CdZnAl<sub>4</sub>O<sub>8</sub> (space group C2/m)
functional: GGA-PBE
remark: doubtful
direction-averaged hole mass m<sub>h</sub> (harmonic mean): 1.808 mₑ

Ti<sub>2</sub>WSi<sub>6</sub> (space group C2/m), (001) surface, 9.1 Å thick film
functional: GGA-PBEsol
average DOS within approximately ±0.2 eV of the Fermi level: 0.557 states/eV per atom

Zn<sub>2</sub>STe (space group R3m), (11-20) surface, 8.1 Å thick film
functional: PBE0@PBE
conduction band minimum below the vacuum level: 2.88 eV

ZnSiPAs, (11-20) film, ca. 8 Å thick, in the ordered crystal's own setting
functional: GGA-PBEsol
conduction band minimum below the vacuum level: 4.67 eV

Cu<sub>2</sub>HfP<sub>2</sub> (space group P-3m1), (0001) surface, 12.2 Å thick film
functional: r²SCAN
work function Φ: 4.44 eV

vacancy-ordered double perovskite Cs<sub>2</sub>WCl<sub>6</sub> (space group Fm-3m), (111) surface, 6.1 Å thick film
functional: GGA-PBEsol
work function Φ: 3.87 eV

full-Heusler Co<sub>2</sub>MnSi, (110) surface, 3.9 Å thick film
functional: GGA-PBE
work function Φ: 4.49 eV

ZrTiS<sub>4</sub> (space group P2<sub>1</sub>/m), (010) surface, 7.5 Å thick film
functional: GGA-PBE
average nearest-neighbor distance: 2.336 Å
film thickness (nucleus to nucleus): 7.237 Å
closest atom–atom distance: 2.225 Å

rhombohedral BiAlO<sub>3</sub>
functional: GGA-PBE
m<sub>e</sub>*: 0.41 mₑ

HfZrSi<sub>2</sub>O<sub>8</sub> (space group I-4)
functional: GGA-PBEsol
remark: doubtful: it includes the strain energy of another functional's geometry
ΔH<sub>f</sub>: -3.22 eV per atom

Au (space group Fm-3m), (111) surface, 9.6 Å film
functional: GGA-PBE
work function Φ: 5.18 eV
expt.: work function = 5.3 eV (single crystal, (111) face)

Ge<sub>3</sub>Si<sub>7</sub> (space group Cm), silicon-site arsenic (AsSi) (site 6 of 7), on 1 of 21 sublattice sites
functional: PET-OMAD-S (machine-learned potential)
substitution energy E<sub>sub</sub>: 0.45 eV